We ran LAK on r²SCAN geometries on an O atom (bonded to 3 In and 1 Zn; 3.17 Å from the defect) at an O vacancy holding one H (charge +1; as H on metal; the missing O was bonded to 1 In and 2 Ga; nearest metals Ga at 1.9 Å, Ga at 1.9 Å, In at 2.7 Å, Zn at 3.4 Å and In at 3.5 Å) in non-crystalline In–Ga–Zn oxide with [In]:[Ga]:[Zn] = 1:3:2 (remark: such values missed their lab check; a learned potential made the glass) and found that its ¹⁷O QCC (C_Q) is -2.71 MHz.

When gaseous ZnCpCl (name: chloro(cyclopentadienyl)zinc) is calculated with binary-encounter-Bethe (BEB) theory on Hartree-Fock orbitals with an ωB97M-V threshold (remark: not checked against measurements), the Maxwellian-averaged ionization rate coefficient at an electron temperature of 2 eV is 5.2e-16 m³/s, the Maxwellian-averaged ionization rate coefficient at an electron temperature of 3 eV is 3.7e-15 m³/s, the Maxwellian-averaged ionization rate coefficient at an electron temperature of 5 eV is 2.2e-14 m³/s and the Maxwellian-averaged ionization rate coefficient at an electron temperature of 10 eV is 1.1e-13 m³/s.